We ran DFT-r2SCAN on Cu on Al sites at the coincidence-matched bcc Ta(110)/NiAl(110) interface (interfacial solute density of one atom per 0.70 nm², 2:3 surface cells in coincidence at 0°, tantalum layer strained by 0.1% and 0.1%) (remark: not checked against measurements; an idealized interface, with no sites tried inside the Ta; the conductor would break within itself first) and found that its FS segregation energy from bulk NiAl substitution to the Ta fracture surface (negative = bound) is 1.43 eV.